| compound | space group | case | functional | result |
|---|---|---|---|---|
| CsKIn2Pb2 | P4mm | neutral Cs-on-K antisite, 24-atom cell, from the pure elements | r2SCAN+rVV10 | energy of formation -0.14 eV |
| HgZn4S3Te2 | R3m | (11-20) surface, 4.1 Å film | r2SCAN | mean nearest-neighbour distance 2.339 angstrom; distance between the top and bottom atomic planes of the slab 2.848 angstrom; minimum interatomic distance 2.247 angstrom |
| L12 TiIr3 | #221 | vanadium atom occupying a Ti lattice site, substitution level 1/8 | PBEsol | density of states within about 0.4 eV of the Fermi energy 0.685 states/eV per atom |
| La4In3(11-20) surface | #148 | 14.6 Å slab | BEEF-vdW | work function φ 2.93 eV |